First-principles data

At the HSE06 hybrid DFT level, the (110) face of rutile-like CoC4N6 (outermost layer N, subsurface 2 C, from the bulk band edges) shows an ionisation energy of 7.74 eV. At the r2SCAN meta-GGA level, the (101) face of Al3 Ga1 O6 (space group P-1) (outermost layer GaAl, subsurface 2 O, from the bulk band edges) shows an ionisation energy of 8.22 eV. According to r2SCAN+U, the (02-21) surface of Ca3NiMnO6 (space group R-3c) (ending in O (out of CaNiO2) over O and Ca, from the bulk band edges) has an ionisation energy of 5.47 eV. According to r2SCAN meta-GGA, the (211) face of argyrodite Li6O(PO4)Br (outermost layer Li2O2, subsurface O2P (out of O2PBr) and Li, from the bulk band edges) has an ionisation energy of 6.47 eV. According to HSE06 hybrid DFT, the (100) face of Al1 Ir1 Mg1 Ti1 (space group F-43m) (outermost layer a half-occupied layer of TiAl, subsurface MgIr, from the bulk band edges) has an ionisation energy of 3.52 eV. At the r2SCAN+rVV10 level, the (10-12) face of Cd1 Se2 Zn1 (space group P3m1) (outermost layer a half-occupied layer of Zn, subsurface CdSe, from the bulk band edges) shows an ionisation energy of 5.76 eV. According to HSE06 hybrid DFT, the (10-1) face of Gd1 P5 (space group P2_1/m) (outermost layer 2 P, subsurface GdP2, from the bulk band edges) has an ionisation energy of 5.94 eV. According to r2SCAN+rVV10, the (001) surface of Sc2Te3 (space group P21/m) (ending in Te over Sc, from the bulk band edges) has an ionisation energy of 6.25 eV. At the r2SCAN+rVV10 level, the (110) face of Bi3 In1 S6 (space group Cmc2_1) (outermost layer S, subsurface Bi, from the bulk band edges) shows an ionisation energy of 6.16 eV. At the r2SCAN meta-GGA level, the (010) face of N6 W1 Zr3 (space group Cmc2_1) (outermost layer 2 N, subsurface N, from the bulk band edges) shows an ionisation energy of 6.24 eV. According to r2SCAN meta-GGA, the (100) face of trirutile-type MgTa2O6 (outermost layer 3 O, subsurface MgTa2, from the bulk band edges) has an ionisation energy of 8.28 eV. According to HSE06 hybrid DFT, the (110) face of Al3 B4 Eu1 O12 (space group C2) (outermost layer O, subsurface O and Al, from the bulk band edges) has an ionisation energy of 8.72 eV.